* Ti2C (space group P-3m1): PBEsol enthalpy of formation -0.7 eV atom⁻¹
* tetragonal BiOBr (space group P4/nmm): HSE06+D3(BJ) calculated energy gap 3.1 eV [measured: band gap = 2.64 eV (matlockite, indirect)]
* KInO2 (space group P63/mmc): DD-RSH-CAM median of the optical transition energies 11.77 eV
* Li2AuSb (space group F-43m): PBEsol electronic density of states near the Fermi level (within about 0.4 eV) 0.097 states/eV per atom
* TiSnO4 (space group Pca21), superlattice period 2 + 2: rigid-ion Morse (force field) average volume per atom 11 Å³ per atom
* InGaAl2Sb4 (space group P222): HSE06 calculated energy gap 0.0 eV
* PdPtZn2O4 (space group R-3m), superlattice period 1 + 1: MACE-MPA-0 (machine-learned potential) average volume per atom 12 Å³ per atom
* AgCu2InBi2 (space group P-4m2): PET-OMat-S (machine-learned potential) G_H 17.44 GPa, Young's modulus (Voigt–Reuss–Hill average) 47.62 GPa, c11 80.33 GPa, c12 50.47 GPa, c13 45.35 GPa, c33 85.72 GPa
* CaLiGa3 (space group I-4m2): PET-MAD-S 1.6 (machine-learned potential) average volume per atom 19 Å³ per atom
* Hf4Os2Al3In3 (space group P-6m2), superlattice period 1 + 1: HSE06 calculated energy gap 0.0 eV
* γ′-NbCo3: PET-OMat-S (machine-learned potential) enthalpy of formation -0.2 eV atom⁻¹ [measured: NbCo3 (phase not stated): formation enthalpy = -14.1 kcal/mol, or -0.153 eV/atom (298 K)]
* LaAuO2 (space group P2/c): SG4 average volume per atom 18 Å³ per atom
* Au3GaSe4 (space group I-42m): PET-OMat-S (machine-learned potential) G_H 13.97 GPa, Young's modulus (Voigt–Reuss–Hill average) 39.08 GPa, c11 73.73 GPa, c12 60.49 GPa, c13 59.42 GPa, c33 76.14 GPa
* Mn2Al4GaGe (space group P-3m1), superlattice period 2 + 2: r2SCAN electronic density of states near the Fermi level (within about 0.4 eV) 0.417 states/eV per atom, DOS spin polarization near E_F -13.75 %, max. atomic spin moment m_s 2.273 Bohr magnetons
* CrSCl, nanosheet, parallel bilayer, Cl-on-Cl stacking: r2SCAN+rVV10 (remark: doubtful) ionisation energy 7.0 eV
* Nb6GaPt (space group Pm-3): r2SCAN average volume per atom 17 Å³ per atom